Computed values

crystal; space group; theory; result
NpPaK₂Te₄; P2/m; r2SCAN+rVV10; N(EF) including spin-orbit coupling 0.34 per eV per atom
Ba7Au2In2; Cmmm; r2SCAN; N(EF) including spin-orbit coupling 1.01 per eV per atom
SrRh6Sb4; P-6m2; r2SCAN; N(EF) including spin-orbit coupling 0.53 per eV per atom
Ir₃RhFe₆; P2₁/m; r2SCAN; "N(EF) including spin-orbit coupling 0.41 per eV per atom; SOC-corrected cohesive energy 5.38 eV per atom"
GaZn₅Ir₄; C2/m; r2SCAN; N(EF) including spin-orbit coupling 0.24 per eV per atom
BaInSn; P63/mmc; r2SCAN; N(EF) including spin-orbit coupling 0.22 per eV per atom
Sn₂Ni₄MgY; R3̄m; r2SCAN; N(EF) including spin-orbit coupling 0.62 per eV per atom
LaNiRhSn2; P4/nmm; r2SCAN; N(EF) including spin-orbit coupling 0.47 per eV per atom
InCu₂IrSc₄; R3̄m; r2SCAN; N(EF) including spin-orbit coupling 0.55 per eV per atom
Sr3Au4Ge4; Immm; r2SCAN; N(EF) including spin-orbit coupling 0.44 per eV per atom
AgPt₂B₂; I4/mmm; r2SCAN; N(EF) including spin-orbit coupling 0.24 per eV per atom
Sc₄Sb₂O; I4/mmm; r2SCAN; N(EF) including spin-orbit coupling 0.53 per eV per atom
PtPd₄; I4/m; r2SCAN; N(EF) including spin-orbit coupling 1.59 per eV per atom
Ag3Bi2SnSe6; C2/m; r2SCAN; N(EF) including spin-orbit coupling 0.20 per eV per atom
Sn₃NbHf₄; I4/mcm; r2SCAN; N(EF) including spin-orbit coupling 0.68 per eV per atom
CrW; Pm3̄m; r2SCAN; "N(EF) including spin-orbit coupling 0.42 per eV per atom; SOC-corrected cohesive energy 5.39 eV per atom"